DFT results

LAK on r2SCAN geometries predicts that tellurium-doped AlP (F-43m) with a dopant concentration of 7.6×10²⁰ atoms/cm³ (3.12% of the phosphorus replaced) (periodic array of neutral dopants, at the undoped r2SCAN lattice, no spin-orbit coupling) (remark: not checked against measurements) has a shift on doping of the lowest level into which the conduction band edge splits of -0.199 eV, a spectral weight of the lowest level into which the conduction band edge splits of 33 %, a shift on doping of the second-lowest level into which the conduction band edge splits of 0.010 eV and a spectral weight of the second-lowest level into which the conduction band edge splits of 66 %. TASK on r2SCAN geometries predicts that cubic SrTiO3 (Pm-3m) with Hf on 12.5% of the Ti sites (2.1×10²¹ cm⁻³) (periodic array of neutral dopants, at the undoped r2SCAN lattice, no spin-orbit coupling) (remark: not checked against measurements; forms that distort the whole host were lower) has a shift on doping of the lowest level into which the conduction band edge splits of 0.060 eV, a spectral weight of the lowest level into which the conduction band edge splits of 68 %, a shift on doping of the second-lowest level into which the conduction band edge splits of 0.457 eV and a spectral weight of the second-lowest level into which the conduction band edge splits of 28 %. TASK on r2SCAN geometries predicts that O-doped 3C-SiC (F-43m) with 6.25% of the Si sites substituted (3.0×10²¹ cm⁻³) (periodic array of neutral dopants, at the undoped r2SCAN lattice, site symmetry mm2, no spin-orbit coupling) (remark: not checked against measurements) has a shift on doping of the lowest level into which the conduction band edge splits (minority spin) of 0.378 eV, a spectral weight of the lowest level into which the conduction band edge splits (minority spin) of 49 %, a shift on doping of the second-lowest level into which the conduction band edge splits (minority spin) of 0.455 eV and a spectral weight of the second-lowest level into which the conduction band edge splits (minority spin) of 31 %. LAK on r2SCAN geometries predicts that hexagonal AlN (P63mc) with O substituting for 2.78% of the N atoms (1.3×10²¹ cm⁻³) (periodic array of neutral dopants, at the undoped r2SCAN lattice, no spin-orbit coupling) (remark: not checked against measurements) has a shift on doping of the lowest level into which the conduction band edge splits of -0.320 eV, a spectral weight of the lowest level into which the conduction band edge splits of 88 %, a shift on doping of the second-lowest level into which the conduction band edge splits of 0.956 eV and a spectral weight of the second-lowest level into which the conduction band edge splits of 11 %.